DFT results

gas-phase dissociative ionization e⁻ + AlH3(OMe2) → AlH2(OMe2)⁺ + H + 2 e⁻ | B2GP-PLYP-D3(BJ)//ωB97X-D3(BJ) (remark: not checked against measurements) | thermochemical threshold energy at 0 K 8.80 eV
electron-impact dissociative attachment of ReO3(NH2) gas forming ReO2(NH2) and O⁻ | B2GP-PLYP-D3(BJ)//ωB97X-D3(BJ) (remark: not checked against measurements) | thermochemical threshold energy at 0 K 4.65 eV
gas-phase dissociative electron attachment e⁻ + TaF5(SMe2) → TaF4(SMe2) + F⁻ | ωB97M-V//ωB97X-D3(BJ) (remark: not checked against measurements) | thermochemical threshold energy at 0 K 2.85 eV
electron-induced loss of a singly charged fluorine cation from gas-phase CFBrI leaving neutral CBrI and 2 free electrons | B2GP-PLYP-D3(BJ)//ωB97X-D3(BJ) (remark: not checked against measurements) | thermochemical threshold energy at 0 K 21.64 eV
the gas-phase dissociative electron attachment e⁻ + ZnCl(NSi2H6) → ZnCl⁻ + NSi2H6 | PBE0-D3(BJ)//ωB97X-D3(BJ) (remark: not checked against measurements) | thermochemical threshold energy at 0 K 1.65 eV
OH⁻ + SnH2 fragmentation channel in DEA to gaseous SnH2(OH) | ωB97M-V//ωB97X-D3(BJ) (remark: not checked against measurements) | thermochemical threshold energy at 0 K 1.02 eV
gas-phase ion-pair formation e⁻ + nPrSH → CH3CH2CHSH⁺ + H⁻ + e⁻, parent molecule: 1-propanethiol | B2GP-PLYP-D3(BJ)//ωB97X-D3(BJ) (remark: not checked against measurements) | thermochemical threshold energy at 0 K 10.09 eV
electron-impact dissociative attachment of WO2S gas forming WOS and O⁻ | CCSD(T)//ωB97X-D3(BJ) (remark: not checked against measurements; a ground state's spin is unsure) | thermochemical threshold energy at 0 K 5.03 eV